Calculated properties

| Crystal | Space group | Theory | Result | experiment |
|---|---|---|---|---|
| Ra2Cu2O5 | Pna21 | r²SCAN+U+rVV10 | density 7.07 g/cm3; E_compound − E_competing phases 37 meV per atom | - |
| L10 PtZn | P4/mmm | r²SCAN+rVV10 | density 15.43 g/cm3; E_compound − E_competing phases -88 meV per atom; cohesion energy 4.49 eV per atom; density of states at the Fermi level 0.21 per eV per atom | - |
| GeTe3 | P3m1 | rev-vdW-DF2 | density 6.30 g/cm3; E_compound − E_competing phases 37 meV per atom; density of states at the Fermi level 0.11 per eV per atom | - |
| TiP-type HfAs | - | r²SCAN+rVV10 | density 10.78 g/cm3; E_compound − E_competing phases -189 meV per atom; cohesion energy 6.09 eV per atom; density of states at the Fermi level 0.28 per eV per atom | - |
| ordered AgTe0.5S1.5 | Cc | r²SCAN+rVV10 | density 5.39 g/cm3; E_compound − E_competing phases -5 meV per atom; cohesion energy 3.10 eV per atom | - |
| NdTiGe | P4/nmm | GGA-PBEsol | density 6.77 g/cm3; E_compound − E_competing phases 7 meV per atom; density of states at the Fermi level 1.21 per eV per atom | - |
| Sc3NiAs2 | Pnma | r²SCAN | density 5.25 g/cm3; E_compound − E_competing phases 54 meV per atom; cohesion energy 4.91 eV per atom; density of states at the Fermi level 0.65 per eV per atom | - |
| Ag2MgSiTe4 | I-4 | r²SCAN+rVV10 | density 5.26 g/cm3; E_compound − E_competing phases 18 meV per atom; cohesion energy 3.18 eV per atom | - |
| Ca2AgGe2 | C2/m | r²SCAN | density 4.83 g/cm3; E_compound − E_competing phases 9 meV per atom; cohesion energy 3.57 eV per atom; density of states at the Fermi level 0.32 per eV per atom | - |
| Sn2Te3 | P-31m | r²SCAN+rVV10 | density 5.40 g/cm3; E_compound − E_competing phases 122 meV per atom; cohesion energy 3.00 eV per atom; density of states at the Fermi level 0.00 per eV per atom | - |
| cubic aluminum nitride | F-43m | r²SCAN | density 3.27 g/cm3; E_compound − E_competing phases 24 meV per atom; cohesion energy 5.81 eV per atom | AlN (P63mc): cohesive energy 267 kcal/mol, or 5.79 eV per atom (four-coordinate structure); AlN (hexagonal, P63mc): density 3.25 g/cm³ (293 K) |
| sodium hexafluorophosphate | Fm-3m | r²SCAN | density 2.39 g/cm3; E_compound − E_competing phases 8 meV per atom; cohesion energy 4.17 eV per atom | density 2.369 g/cm³ (298 K) |
| RbYMnWO6 | P21 | r²SCAN | density 6.00 g/cm3; E_compound − E_competing phases 31 meV per atom; cohesion energy 5.98 eV per atom | - |
| Ti5Mn4In | P4/mmm | r²SCAN | density 6.48 g/cm3; cohesion energy 4.02 eV per atom; density of states at the Fermi level 0.61 per eV per atom | - |
| C49 hafnium digermanide | - | r²SCAN | density 10.07 g/cm3; E_compound − E_competing phases -20 meV per atom; cohesion energy 5.19 eV per atom; density of states at the Fermi level 0.26 per eV per atom | - |
| PbSiO4 | I-4 | r²SCAN | density 4.63 g/cm3; E_compound − E_competing phases 223 meV per atom; cohesion energy 4.91 eV per atom | - |
| Ca5P8 | C2/m | r²SCAN+rVV10 | density 2.57 g/cm3; E_compound − E_competing phases -42 meV per atom; cohesion energy 4.12 eV per atom | - |
| CeNiGa2 | Cmmm | r²SCAN | density 7.41 g/cm3; E_compound − E_competing phases -15 meV per atom; cohesion energy 4.22 eV per atom; density of states at the Fermi level 0.79 per eV per atom | - |
| Bi2GeS4 | R-3m | rev-vdW-DF2 | density 6.02 g/cm3; E_compound − E_competing phases 33 meV per atom | - |
| AgCdAlTe3 | C2221 | r²SCAN+rVV10 | density 5.52 g/cm3; E_compound − E_competing phases 4 meV per atom; cohesion energy 3.06 eV per atom | - |
| Ba3GaO5 | I4/mcm | r²SCAN | density 6.02 g/cm3; E_compound − E_competing phases 56 meV per atom; cohesion energy 5.07 eV per atom; density of states at the Fermi level 0.58 per eV per atom | - |
| MnZnSb | P21/m | r²SCAN | density 7.09 g/cm3; E_compound − E_competing phases 38 meV per atom; density of states at the Fermi level 0.40 per eV per atom | MnZnSb (ZrSiSe type, P4/nmm): density 7.11 g/cm³ (refined occupancies Mn 0.889, Zn 0.942, X-ray diffraction) |
| tungsten | - | r²SCAN | density 19.19 g/cm3; cohesion energy 7.97 eV per atom; density of states at the Fermi level 0.375 per eV per atom | density 19 g/cm³ (drawn), cohesive energy 851 kJ/mol (heat of sublimation) |
| CaNi3Ga2 | P63/mmc | r²SCAN | density 6.39 g/cm3; E_compound − E_competing phases 81 meV per atom; cohesion energy 4.00 eV per atom; density of states at the Fermi level 0.48 per eV per atom | - |